With rev-vdW-DF2//r2SCAN+rVV10, we obtain for the reaction Sn(NMe2)2* + F* + HNMe2(g) → Sn(NMe2)3* + HF(g) at a top Sn atom (originally bonded to 6 F) on SnF4(001) (1.65 nm² cell) (remark: not checked against measurements; a state may be metastable) a reaction energy for uptake of the ligand of 0.43 eV.

Calculations on the reaction HfH* + F* + SiH4(g) → HfH2* + SiH3F(g) at a top Hf atom (originally bonded to 6 F; already out on the surface, 6.3 Å from its lattice site) on F-covered monoclinic HfO₂(-111), 18.3 F atoms/nm² (restructured surface, 1.31 nm² supercell) with ωB97M-V//r2SCAN+rVV10 (remark: not checked against measurements; includes a rearrangement of the surface; the surface has many rebuilt forms, and lower ones may exist; the surface is metastable, as it has a lower form) yield a reaction energy for uptake of the ligand of 0.79 eV.

Calculations on the reaction Ga* + F* + C2H6(g) → Ga(C2H5)* + HF(g) at a top Ga atom (originally bonded to 3 N and 3 F) on GaN(0001) with three F for every four top Ga atoms (1.40 nm² surface cell) with rev-vdW-DF2//r2SCAN+rVV10 (remark: not checked against measurements; the polar slab has an unscreened field) yield a reaction energy for uptake of the ligand of 0.75 eV.

Calculations on the reaction Mg(OH)* + Cl* + H2O(g) → Mg(OH)2* + HCl(g) at a top Mg atom (originally bonded to 5 Cl) on MgCl2(10-14) (1.56 nm² cell) with rev-vdW-DF2//r2SCAN+rVV10 (remark: not checked against measurements) yield a reaction energy for uptake of the ligand of 0.13 eV.